With rev-vdW-DF2, we obtain for MnLu₂GeTe₅ (space group P3m1, no. 156) a crystallographic density Dx of 7.014 g/cm³, an average nearest-neighbor distance of 2.930 angstrom, an a-axis lattice constant of 4.214 angstrom, a lattice parameter c of 17.18 angstrom and an average Lu-site bond length (6 nearest neighbors) of 3.032 angstrom. With r2SCAN, we obtain for TaVC₂ (space group P6̄m2, no. 187) a crystallographic density Dx of 10.55 g/cm³, an average nearest-neighbor distance of 2.134 angstrom, an a-axis lattice constant of 3.024 angstrom, a lattice parameter c of 5.086 angstrom and an average Ta-site bond length (6 nearest neighbors) of 2.215 angstrom.